DFT results

Ru3IrNiAl5 in P4mm, copper on the nickel site, on 1 of 4 sublattice sites | GGA-PBEsol | density of states N(E) averaged over approximately E_F ± 0.4 eV 0.476 states/eV per atom
Mn2Pd9Ag in P4/mmm, neutral Mn vacancy, 48-atom cell | r2SCAN meta-GGA | density of states N(E) averaged over approximately E_F ± 0.4 eV 0.760 states/eV per atom | electron spin polarization in an energy window around E_F -18.02 % | total magnetic moment per cell 39.7 Bohr magnetons | largest single-site spin moment (m_max) 4.287 Bohr magnetons
Cd2HgZnSe4 in Amm2, neutral Hg vacancy, 32-atom cell | optB86b-vdW | largest single-site spin moment (m_max) 0.000 Bohr magnetons
NpSeO5 in P2_1/m, free-standing 2D crystal, 2-layer stack | HSE06+D3(BJ) (remark: doubtful: the result may owe much to the strain of another method's geometry) | IP 7.91 eV
PdIrTe3 in Cmc21 | PBEsol+DMFT | largest long-lived d-shell local moment in the paramagnetic state 0.047 Bohr magnetons | maximum equal-time d-shell moment 0.707 Bohr magnetons | quasiparticle mass enhancement 1.023
(100)-oriented PdAgO2 surface in C2/m, d_slab = 11.5 Å | GGA-PBEsol | IP 4.38 eV
Nb6Mo in C2/m | GGA-PBEsol | minimum optical phonon frequency ω_min at the Γ point (imaginary modes negative) 98.98 cm-1
Hf3GeO8 in P2/m, neutral interstitial oxygen, supercell of 24 atoms | CAM-B3LYP | calculated max. energy gap near E_F 8.161 eV | calculated electronic gap between occupied and empty levels 8.161 eV
AgTlO2 in R-3m, gold on the silver site, x_Au = 6.25% | r2SCAN meta-GGA | cell parameter a 3.429 Å | unit-cell edge length c 19.18 Å | ⟨d⟩ from the doped site to its 2 NNs 2.012 Å | change in average atomic volume 0.011 %
(010)-oriented SrZrO3 surface in C2/c, d_slab = 10.0 Å | r2SCAN+D3(BJ) | calculated band gap 3.40 eV
SrPt2CuSi2, (10-10) thin film, ca. 11 Å thick, in the ordered crystal's own setting, outermost Pt sites occupied by Co | HSE12 | calculated band gap 0.00 eV
rock-salt ScS, cobalt on the scandium site, on 1 of 16 sublattice sites | PBEsol+DMFT | largest long-lived d-shell local moment in the paramagnetic state 0.128 Bohr magnetons | maximum equal-time d-shell moment 1.366 Bohr magnetons
TiNi2Si6 in P-3m1, hafnium on the titanium site, on 1 of 4 sublattice sites | SOGGA | substitution energy E_sub 0.09 eV
LaAuAl5Ga in P4mm | DFT-LDA (remark: doubtful: it includes the strain energy of another functional's geometry) | excess enthalpy over a mechanical mixture of P4/mmm LaAuGa6 and P4/mmm LaAuAl6 -59.48 meV per atom
Pb3TiO5 in P21, Li substituting for Pb (site 2 of 3), 1 in 12 | HSE06 hybrid DFT (remark: doubtful: the result may have an error that comes from the set-up or the analysis) | largest single-site spin moment (m_max) 0.209 Bohr magnetons
(100)-oriented BaCoSi2 surface in Pmmn, d_slab = 9.7 Å | HSE06 hybrid DFT (remark: doubtful: it includes the strain energy of another functional's geometry) | surface formation energy 1.06 J/m2